Within transition-state theory on r²SCAN+rVV10, the reaction C4H12NOSi* + H* → C4H13NOSi at a full inhibitor layer of bis(dimethylamino)dimethylsilane (bound by SiMe2(NMe2)2 + H* → SiC4H12N* + C2H7N; 2.0 per nm²) on β-Si₃N₄(0001) surface terminated with 6.0 OH nm⁻² and 6.0 NH nm⁻² (simulation cell cross-section 1.50 nm²) (remark: this method missed its lab check on layers' densities and losses; the products lie above the transition state; the slab has a lower form) is found to have a forward Arrhenius activation energy at 250 °C of 2.63 eV, a forward Arrhenius parameter lg(A/s⁻¹) at 250 °C of 11.2 and a log10 k_fwd (k_fwd in s⁻¹) at 250 °C of -14.2.
Within transition-state theory on rev-vdW-DF2//r²SCAN+rVV10, the reaction C3H7Cl2Si* → C3H7* + Cl2Si* at a full inhibitor layer of trichloro(propyl)silane (bound by Si(nPr)Cl3 → SiC3H7Cl2* + Cl*; 2.0 per nm²) on Cu (111), bare (simulation cell cross-section 1.48 nm²) (remark: r2SCAN+rVV10 missed its lab check on layers' densities and losses; an unconfirmed saddle; with estimated vibrations) is found to have a forward Arrhenius activation energy at 250 °C of 1.54 eV, a log10 k_fwd (k_fwd in s⁻¹) at 250 °C of -1.3 and a log10 of the site-normalised forward rate (s⁻¹) at 250 °C, reverse step neglected of -1.3.
Within transition-state theory on ωB97M-V//r²SCAN+rVV10, the reaction C3H7Cl2OSi* + H* → C3H8Cl2OSi at a full inhibitor layer of trichloro(propyl)silane (bound by Si(nPr)Cl3 + H* → SiC3H7Cl2* + HCl; 2.7 per nm²) on amorphous Al₂O₃ with 7.2×10¹⁴ OH/cm² (simulation cell cross-section 1.11 nm²) (remark: r2SCAN+rVV10 missed its lab check on layers' densities and losses; one patch of a glass that a learned potential made; the slab has a lower form) is found to have a forward Arrhenius activation energy at 250 °C of 0.71 eV, a log10 k_fwd (k_fwd in s⁻¹) at 250 °C of 5.6, a log10 of the rate constant of the reverse reaction in s⁻¹ at 250 °C of 12.4, an E_a,des of the gaseous product at 250 °C (Arrhenius) of 1.04 eV and a base-10 logarithm of the product desorption rate constant in s⁻¹ at 250 °C of 8.4.
Within transition-state theory on r²SCAN+rVV10, the reaction PC4H11O3* → PC4H10O2* + HO* at a full inhibitor layer of butylphosphonic acid (bound by BuPO3H2 → PC4H10O3* + ½ H2; 5.4 per nm²) on W (110), bare (simulation cell cross-section 1.48 nm²) (remark: this method missed its lab check on layers' densities and losses; an unconfirmed saddle; other bonds change too; the initial surface has a lower form; with estimated vibrations) is found to have a forward Arrhenius activation energy at 250 °C of 0.64 eV, a forward Arrhenius parameter lg(A/s⁻¹) at 250 °C of 13.7, a log10 k_fwd (k_fwd in s⁻¹) at 250 °C of 7.5 and a log10 of the site-normalised forward rate (s⁻¹) at 250 °C, reverse step neglected of 7.5.
Within transition-state theory on optB88-vdW//r²SCAN+rVV10, the reaction C4H10O3P* + H* → BuPO3H2 at a full inhibitor layer of butylphosphonic acid (bound by BuPO3H2 + OH* → PC4H10O3* + H2O; 3.4 per nm²) on amorphous SiO₂ with 4.1×10¹⁴ OH/cm² (simulation cell cross-section 1.45 nm²) (remark: r2SCAN+rVV10 missed its lab check on layers' densities and losses; one patch of a glass that a learned potential made; the slab has a lower form) is found to have a forward Arrhenius activation energy at 250 °C of 2.04 eV and a log10 k_fwd (k_fwd in s⁻¹) at 250 °C of -6.0.
The reaction C4H9O2* + H* → C4H10O2 at a full inhibitor layer of butanal (bound by butanal + H* → C4H9O*; 3.0 per nm²) on hydroxylated m-ZrO₂(1̄11) with 4.5 bridging OH/nm² (simulation cell cross-section 1.33 nm²) was studied in transition-state theory on r²SCAN+rVV10 (remark: this method missed its lab check on layers' densities and losses; the reference surface relaxed to a lower form), where its forward Arrhenius activation energy at 250 °C equals 0.89 eV, its forward Arrhenius parameter lg(A/s⁻¹) at 250 °C equals 12.4, its log10 k_fwd (k_fwd in s⁻¹) at 250 °C equals 3.8, its log10 of the rate constant of the reverse reaction in s⁻¹ at 250 °C equals 11.2, its E_a,des of the gaseous product at 250 °C (Arrhenius) equals 1.75 eV and its log10 of the pre-exponential of the product desorption step in s⁻¹ at 250 °C equals 18.7.
Within transition-state theory on optB88-vdW//r²SCAN+rVV10, the reaction C2H5S* → C2H5* + S* at a full inhibitor layer of ethanethiol (bound by EtSH → C2H5S* + ½ H2; 6.3 per nm²) on Ru (0001), bare (simulation cell cross-section 1.57 nm²) (remark: r2SCAN+rVV10 missed its lab check on layers' densities and losses; its electronic state is in doubt) is found to have a forward Arrhenius activation energy at 250 °C of 0.81 eV, a log10 k_fwd (k_fwd in s⁻¹) at 250 °C of 5.3 and a log10 of the site-normalised forward rate (s⁻¹) at 250 °C, reverse step neglected of 5.3.
Within transition-state theory on optB88-vdW//r²SCAN+rVV10, the reaction C6H15OSi* + H* → C6H16OSi at a full inhibitor layer of butyl(dimethylamino)dimethylsilane (bound by SiMe2(nBu)(NMe2) + H* → SiC6H15* + C2H7N; 2.5 per nm²) on amorphous HfO₂ with 6.7×10¹⁴ OH/cm² (simulation cell cross-section 1.19 nm²) (remark: r2SCAN+rVV10 missed its lab check on layers' densities and losses; crowded by its periodic images; one patch of a glass that a learned potential made) is found to have a forward Arrhenius activation energy at 250 °C of 0.32 eV, a log10 k_fwd (k_fwd in s⁻¹) at 250 °C of 10.2 and a log10 of the rate constant of the reverse reaction in s⁻¹ at 250 °C of 11.6.